Simulation summary

## HF-dosed-and-adsorbed Si(100)(2×1)-H (one H atop each dimer atom, 5.1 HF taken up per nm²), 1.18 nm² supercell
HSE06//r2SCAN+rVV10 results
remark: a rebuilt layer, which a real surface needn't reach; r2SCAN+rVV10 missed its lab check on level shifts
change in the vacuum level from the unmodified surface, with potentials aligned deep in the slab: 0.51 eV

## amorphous InGaZnO4 of low density (4.75 g/cm³), In atom (neighbours O at 2.05, 2.11, 2.12, 2.16 and 2.23 Å; nearest metal In at 3.28 Å; 4.94 Å from the defect) at an O vacancy (charge +1; the missing O was bonded to 1 In and 2 Zn; nearest metals In at 1.9 Å, Zn at 2.4 Å, Zn at 2.7 Å, Ga at 3.2 Å and Ga at 3.4 Å)
r²SCAN results
remark: not checked against measurements; a learned potential made the glass; this method's Ga and In couplings were 30 to 70% too small in two measured radicals; the isotropic part lacks core polarization; this form is never the stable one in HSE06
isotropic hyperfine interaction with the indium-115 nucleus: 185 MHz
weakest principal hyperfine coupling to the indium-115 nucleus: 184 MHz
principal value of A(¹¹⁵In) with the second-largest magnitude: 184 MHz
largest-magnitude principal value of the ¹¹⁵In hyperfine tensor: 186 MHz

## a-Al2O3 slab with 7.2 surface OH per nm², pyrrole adsorbed, surface cell area 1.11 nm²
transition-state theory on optB88-vdW//r2SCAN+rVV10 results
remark: not checked against measurements; includes a surface proton's move; one patch of a glass that a learned potential made; the slab has a lower form
activation energy for molecular desorption from the Arrhenius equation at 250 °C: 0.93 eV
log10[k_des,mol (s⁻¹)] at 150 °C: 5.5
log10[k_des,mol (s⁻¹)] at 250 °C: 7.6
log10[k_des,mol (s⁻¹)] at 350 °C: 9.0
log10[k_des,mol (s⁻¹)] at 450 °C: 10.0

## amorphous SiO2 with 4.1 Si-CH3 per nm², etch step (*O)3Si(CH3) + HF(g) + NH3(g) → (*O)2SiF(CH3) + *OH + NH3(g) (HF breaking the Si-O back bond, with NH3 as the proton's relay), at the Si that starts bonded to O at 1.62, O at 1.64, O at 1.67 and C at 1.85 Å, whose 1.62 Å bond breaks, 1.45 nm² cell
HSE06-D3(BJ)//r2SCAN+rVV10 with a ωB97M-V cluster correction results
remark: r2SCAN+rVV10 missed its lab check on barriers; a better way to the gas may need less; may include the release of crowding strain; one patch of a glass that a learned potential made; one site of one small amorphous model
max(E_later − E_earlier) over all pairs of states on the reaction pathway, desorption included: 0.91 eV

## gaseous SiCl(NMe2)2, name: chlorobis(dimethylamido)silicon
ωB97M-V//ωB97X-D3(BJ) results
cation relaxation energy (E_relaxed − E_neutral geometry): -1.51 eV
energy of the relaxed anion relative to the anion at the neutral geometry: -0.93 eV

## HI* dissociation to H* and I* on the Mo(110) surface
r2SCAN+rVV10//rev-vdW-DF2 results
remark: the same calculation in rev-vdW-DF2 missed its lab check; the saddle is mainly another motion than the bond's breaking
activation barrier relative to the adsorbed reactant: 0.01 eV
transition-state energy referenced to the vapour-phase reactant: -0.99 eV

## amorphous Ta2O5 with 4.7 OH per nm², reaction O-H* + Ru(dmbd)(CO)3 → O-Ru(CO)3(dmbd·H)* (Ru(dmbd)(CO)3 = tricarbonyl(2,3-dimethylbutadiene)ruthenium), 1.27 nm² cell
HSE06-D3(BJ)//r2SCAN+rVV10 results
remark: not checked against measurements; one patch of a glass that a learned potential made; the slab has a lower form
annealed-surface reaction energy, separated reactants to adsorbed products: -1.25 eV

## unsupported (111) nanosheet comprising 2 cationic layers of m-Hf0.5Zr0.5O2 (P21/c), cations ordered in alternating Hf and Zr planes, 4 H2O per surface, in-plane cell area 49 Å²
r2SCAN+rVV10 results
remark: not checked against measurements; sensitive to the arrangement of H
d_1,2 (cation layers numbered from the higher-E_vac surface): 2.835 Å

## adsorbed C2H5 on the aluminum-terminated (001) surface of θ-phase CuAl2 precovered by 10.9 nitrogen atoms per square nanometer, supercell area of 1.46 nm²
rev-vdW-DF2 results
remark: the surface itself rearranges; may include a further rebuilding of the surface
q_Bader(ads): -0.76 e
work function change upon adsorption, ΔΦ: 0.28 eV
highest harmonic wavenumber of the adsorbate: 2957 cm⁻¹

## Ru(0001) (clean surface), ordered monolayer of the thiol C10H5F17S (R-SH → RS* + ½ H2, R = 1H,1H,2H,2H-perfluorodecyl), coverage 2.65 molecules nm⁻², 1 per surface cell
BEEF-vdW on rev-vdW-DF2 geometries results
remark: this kind of calculation missed its lab check; such changes were mostly too negative
work function shift ΔΦ on coating: -0.86 eV

## SiI2N(CH3)2/TiSi(210) (Si termination, lattice parameters b < c < a)
rev-vdW-DF2 results
remark: some starts fell apart, so it may be short-lived
shortest interfacial Si–Ti bond, adsorbate Si to surface Ti: 2.49 Å
shortest interfacial I–Ti bond, adsorbate I to surface Ti: 2.81 Å
C–N bond distance in the adsorbate: 1.46 Å
N–Si bond distance in the adsorbate: 1.73 Å
longest intra-adsorbate Si-I bond length: 2.92 Å

## amorphous HfO2 with 6.7 OH per nm², reaction O-H* + Hf(MeCp)2Me(OMe) → O-Hf(MeCp)2Me* + MeOH (Hf(MeCp)2Me(OMe) = methoxo(methyl)bis(methylcyclopentadienyl)hafnium) at a full inhibitor layer of acetylacetone (enol) (bound by Hacac + OH* → C5H7O2* + H2O; 3.3 per nm²), 1.19 nm² cell
r2SCAN+rVV10 results
remark: a spectator ligand has slipped on or left its metal; a surface atom is drawn up, over an unknown barrier; an unconfirmed saddle; one patch of a glass that a learned potential made
d_short(H-O) of the reacting pairs at the TS: 1.11 Å
reacting H-O distance at the transition state (longer of two): 1.33 Å
d_short(Hf-O) of the reacting pairs at the TS: 2.13 Å
reacting Hf-O distance at the transition state (longer of two): 2.25 Å

## gas-phase reaction Al2H2(CH3)4 → 2 AlH(CH3)2
r2SCAN+rVV10//PBE0-D3(BJ) results
remark: not checked against measurements
enthalpy of dissociation at 298 K: 155.7 kJ/mol

## pre-reaction complex of the gas-phase oxidative addition Ni(PF3)3 + SiH2Cl2 → Ni(SiH2Cl)Cl(PF3)3, S = 0
ωB97M-V//ωB97X-D3(BJ) results
remark: not checked against measurements
enthalpy minus the summed enthalpies of the isolated reactants, all at 298 K: -65.1 kJ/mol

## AlN(0001), with NH2 on three in four of the top Al atoms and NH3 on the rest, reaction N-H* + Mo(MeCp)(CO)2(NO) → N-Mo(CO)2(NO)* + MeCpH (Mo(MeCp)(CO)2(NO) = dicarbonyl(methylcyclopentadienyl)(nitrosyl)molybdenum), 1.00 nm² cell
r2SCAN+rVV10 results
remark: this method missed its lab check on barriers; a higher saddle may lie on the way; the polar slab has an unscreened field
ΔE‡ (from the adsorbed state): 2.96 eV
apparent activation energy relative to the separated reactants: 2.26 eV

## β-Si3N4(0001) (NH2: 6.0 nm⁻², NH: 6.0 nm⁻²), band of the rock of NH2 bonded to Si (the lower in wavenumber of 2 such; 2 modes per cell) at the reacting site after the step N-H* + MoF6 → N-MoF5* + HF, 1.5 nm² surface cell
PBEsol results
remark: not checked against measurements; the product may have lower forms; less sure, as it couples to atoms that were held; rough, from few k-points
in-plane IR intensity per cell (x + y): 280 km/mol

## *SiOH → *OH + *Si over W(110)
optB88-vdW//rev-vdW-DF2 results
remark: not checked against measurements
energy change of the surface reaction, each species adsorbed on its own: -0.14 eV

## gaseous Ag(CNMe), name: (methyl isocyanide)silver
ωB97M-V//ωB97X-D3(BJ) results
cation relaxation energy (E_relaxed − E_neutral geometry): -0.26 eV
energy of the optimised anion (weakly bound fragments) relative to the anion at the neutral geometry: -1.21 eV

## β-ZrSi in #63, r²SCAN geometry, c < a < b setting
HSE06 + Boltzmann transport with a constant mean free path results
remark: the same calculation in r2SCAN missed its lab check; a component's sign depends on the scattering that is assumed
ordinary R_H at 295 K (H ∥ a, low-field limit, negative if electron-like): -13.2 ×10⁻¹⁰ m³/C
ordinary R_H (B ∥ b, B → 0, 295 K): -0.350 ×10⁻¹⁰ m³/C
initial slope dρ_H/dB of the ordinary Hall resistivity at 295 K for B ∥ c (negative if electron-like): -18.8 ×10⁻¹⁰ m³/C
direction-averaged ordinary low-field Hall coefficient R_H at 295 K (negative for electrons): -10.8 ×10⁻¹⁰ m³/C

## asymmetric 43.2° grain boundary (5 -8 4)/(-10 -2 1) (Σ35) in fcc Rh
PBEsol + Landauer transport results
remark: the same calculation in r2SCAN missed its lab check
resistance-area product: 0.437 fΩ m²
mean electron reflection probability for incidence from the (5 -8 4) grain: 49.4 %
mean electron reflection probability for incidence from the (-10 -2 1) grain: 51.3 %
ballistic Landauer conductance per unit area: 1.151 ×10¹⁵ S/m²

## wurtzite GaN in P63mc, vacancy of N, charge +2, spin 1/2, about C3v symmetry, nucleus: Ga with 3 N at 1.89 to 1.90 Å, with the most spin, mean of 3 alike
PBEsol on HSE06 geometries results
remark: this charge is never the stable one
e²qQ/h for ⁶⁹Ga: 80.6 MHz
Voronoi atomic spin population ρ: 0.148 electrons

## amorphous phase of In-Ga-Zn-O with 5:1:3 cation stoichiometry, O atom (bonded to 1 In, 1 Ga and 1 Zn; 2.48 Å from the defect) at interstitial H (charge -1; as H on metal; nearest metals In at 1.9 Å, In at 2.1 Å, Ga at 2.2 Å, Zn at 3.0 Å and Zn at 3.1 Å)
r²SCAN results
remark: not checked against measurements; a learned potential made the glass; usually not the lowest form at this charge; without the cell's charged background, about 0.2 eV higher per unit of positive charge; with the core hole its sign may differ
initial-state oxygen 1s core-electron binding energy minus its mean value in the film without defects: -0.35 eV
ΔE_B(O 1s, initial state) with respect to the same site in the defect-free cell: -0.32 eV

## bare (111) face of copper, reaction Hthd → thd* + H* (by O-H scission; Hthd = 2,2,6,6-tetramethyl-3,5-heptanedione (enol)), 1.48 nm² supercell, gas pressure 10 Pa
transition-state theory on r2SCAN+rVV10 results
remark: this method missed its lab check on sticking probabilities; assumes that the H is carried off
log10 of the net turnover frequency in s⁻¹ at 150 °C, neglecting competing reactions: 1.2
log10 of the net turnover frequency in s⁻¹ at 250 °C, neglecting competing reactions: 1.0
log10 of the net turnover frequency in s⁻¹ at 350 °C, neglecting competing reactions: 0.8
log10 of the net turnover frequency in s⁻¹ at 450 °C, neglecting competing reactions: 0.8

## ligand-exchange pathway from ZrCl4 + Zn(C2H5)2 to Zr(C2H5)Cl3 + Zn(C2H5)Cl in the gas phase
ωB97X-D3(BJ) results
newly formed Zr–C bond distance in product 1: 2.15 Å
Zr–C Mayer bond order in the first product (new bond): 1.04
first product's Hirshfeld charge on zirconium: 0.61 e
new Zn–Cl bond length in the second product: 2.11 Å
Mayer bond order (MBO) of the newly formed Zn–Cl bond in the second product: 1.02
charge on the zinc centre in the second product by Hirshfeld partitioning: 0.50 e